LaIrPtP2 [P4/nmm] / r2SCAN (remark: metallic, and in good metals electrons carry most of the heat) / bulk over shear modulus 2.50 / longitudinal sound speed 4.81 km/s / transverse sound speed 2.46 km/s / mean sound speed 2.76 km/s / Debye temperature 316 K / minimum lattice thermal conductivity 0.80 W/(m K)
NbRh5Zn4 [P4/mmm] / r2SCAN (remark: metallic, and in good metals electrons carry most of the heat) / bulk over shear modulus 3.53 / longitudinal sound speed 5.01 km/s / transverse sound speed 2.27 km/s / mean sound speed 2.56 km/s / Debye temperature 317 K / minimum lattice thermal conductivity 0.92 W/(m K)
Ga₃AgPt₄Y₂ [P4̄m2] / r2SCAN (remark: metallic, and in good metals electrons carry most of the heat) / bulk over shear modulus 4.98 / longitudinal sound speed 3.90 km/s / transverse sound speed 1.55 km/s / mean sound speed 1.76 km/s / Debye temperature 197 K / minimum lattice thermal conductivity 0.55 W/(m K)
Cu₄Ca₃Si₄ [Immm] / r2SCAN (remark: metallic, and in good metals electrons carry most of the heat) / bulk over shear modulus 1.59 / longitudinal sound speed 6.07 km/s / transverse sound speed 3.55 km/s / mean sound speed 3.94 km/s / Debye temperature 454 K / minimum lattice thermal conductivity 1.1 W/(m K)
W₂MnYO₈ [P1] / r2SCAN+U / bulk over shear modulus 2.39 / longitudinal sound speed 4.72 km/s / transverse sound speed 2.45 km/s / mean sound speed 2.74 km/s / Debye temperature 351 K / minimum lattice thermal conductivity 0.99 W/(m K)
WSe₆ICl₆ [P1̄] / r2SCAN+U+rVV10 / bulk over shear modulus 2.15 / longitudinal sound speed 2.53 km/s / transverse sound speed 1.36 km/s / mean sound speed 1.51 km/s / Debye temperature 149 K / minimum lattice thermal conductivity 0.32 W/(m K)
Sn₃Sr₉O₂ [P3̄m1] / r2SCAN / bulk over shear modulus 1.19 / longitudinal sound speed 4.23 km/s / transverse sound speed 2.66 km/s / mean sound speed 2.93 km/s / Debye temperature 279 K / minimum lattice thermal conductivity 0.54 W/(m K)
W2PdPt3 [Pmm2] / r2SCAN (remark: metallic, and in good metals electrons carry most of the heat) / bulk over shear modulus 2.16 / longitudinal sound speed 5.02 km/s / transverse sound speed 2.69 km/s / mean sound speed 3.00 km/s / Debye temperature 362 K / minimum lattice thermal conductivity 0.95 W/(m K)
MnZr₆Te₂ [P6̄2m] / r2SCAN (remark: metallic, and in good metals electrons carry most of the heat) / bulk over shear modulus 2.07 / longitudinal sound speed 4.95 km/s / transverse sound speed 2.68 km/s / mean sound speed 2.99 km/s / Debye temperature 320 K / minimum lattice thermal conductivity 0.74 W/(m K)
CeSrLi₂F₈ [I4̄] / r2SCAN / bulk over shear modulus 2.74 / longitudinal sound speed 4.96 km/s / transverse sound speed 2.46 km/s / mean sound speed 2.76 km/s / Debye temperature 349 K / minimum lattice thermal conductivity 0.99 W/(m K)
BaC₂O₂N₂ [R3̄c] / r2SCAN / bulk over shear modulus 4.02 / longitudinal sound speed 4.24 km/s / transverse sound speed 1.83 km/s / mean sound speed 2.07 km/s / Debye temperature 255 K / minimum lattice thermal conductivity 0.75 W/(m K)
CrP₄ [C2/c] / r2SCAN / bulk over shear modulus 1.23 / longitudinal sound speed 7.30 km/s / transverse sound speed 4.56 km/s / mean sound speed 5.02 km/s / Debye temperature 599 K / minimum lattice thermal conductivity 1.5 W/(m K)
VZnAsO₆ [P3̄1c] / r2SCAN / bulk over shear modulus 2.66 / longitudinal sound speed 6.76 km/s / transverse sound speed 3.38 km/s / mean sound speed 3.79 km/s / Debye temperature 523 K / minimum lattice thermal conductivity 1.6 W/(m K)
KZr(HPO4)(PO4) [P2/c] / r2SCAN / bulk over shear modulus 1.90 / longitudinal sound speed 5.42 km/s / transverse sound speed 3.01 km/s / mean sound speed 3.35 km/s / Debye temperature 409 K / minimum lattice thermal conductivity 1.1 W/(m K)
CrAg₂O₂ [P3̄m1] / r2SCAN+U (remark: metallic, and in good metals electrons carry most of the heat) / bulk over shear modulus 3.35 / longitudinal sound speed 5.06 km/s / transverse sound speed 2.34 km/s / mean sound speed 2.64 km/s / Debye temperature 333 K / minimum lattice thermal conductivity 0.98 W/(m K)
Al₂LaBa₂Sb₄ [C2/m] / r2SCAN+rVV10 (remark: metallic, and in good metals electrons carry most of the heat) / bulk over shear modulus 2.07 / longitudinal sound speed 3.45 km/s / transverse sound speed 1.87 km/s / mean sound speed 2.09 km/s / Debye temperature 194 K / minimum lattice thermal conductivity 0.39 W/(m K)
CaMnS₂O₈ [P3̄m1] / r2SCAN+U / bulk over shear modulus 2.69 / longitudinal sound speed 6.27 km/s / transverse sound speed 3.12 km/s / mean sound speed 3.51 km/s / Debye temperature 444 K / minimum lattice thermal conductivity 1.3 W/(m K)
In₃PtSr₃ [C2/m] / r2SCAN (remark: metallic, and in good metals electrons carry most of the heat) / bulk over shear modulus 2.22 / longitudinal sound speed 3.13 km/s / transverse sound speed 1.66 km/s / mean sound speed 1.86 km/s / Debye temperature 176 K / minimum lattice thermal conductivity 0.36 W/(m K)
CdZnO2 [P-4m2] / r2SCAN / bulk over shear modulus 5.04 / longitudinal sound speed 5.05 km/s / transverse sound speed 2.00 km/s / mean sound speed 2.27 km/s / Debye temperature 281 K / minimum lattice thermal conductivity 0.87 W/(m K)
Ga₃Hf₅ [P6₃/mcm] / r2SCAN (remark: metallic, and in good metals electrons carry most of the heat) / bulk over shear modulus 1.58 / longitudinal sound speed 4.48 km/s / transverse sound speed 2.63 km/s / mean sound speed 2.91 km/s / Debye temperature 322 K / minimum lattice thermal conductivity 0.75 W/(m K)
RhFeNi₂O₆ [R3] / r2SCAN+U / bulk over shear modulus 2.36 / longitudinal sound speed 7.12 km/s / transverse sound speed 3.70 km/s / mean sound speed 4.14 km/s / Debye temperature 574 K / minimum lattice thermal conductivity 1.7 W/(m K)
C₁₅H₁₀N₄ [P1̄] / r2SCAN+rVV10 / bulk over shear modulus 2.60 / longitudinal sound speed 3.43 km/s / transverse sound speed 1.73 km/s / mean sound speed 1.94 km/s / Debye temperature 262 K / minimum lattice thermal conductivity 0.79 W/(m K)
CuPd₂Mn [P4/mmm] / r2SCAN (remark: metallic, and in good metals electrons carry most of the heat) / bulk over shear modulus 2.70 / longitudinal sound speed 4.87 km/s / transverse sound speed 2.43 km/s / mean sound speed 2.72 km/s / Debye temperature 336 K / minimum lattice thermal conductivity 0.93 W/(m K)
In₃IrY₄ [P4/mmm] / r2SCAN (remark: metallic, and in good metals electrons carry most of the heat) / bulk over shear modulus 2.37 / longitudinal sound speed 3.87 km/s / transverse sound speed 2.01 km/s / mean sound speed 2.25 km/s / Debye temperature 229 K / minimum lattice thermal conductivity 0.51 W/(m K)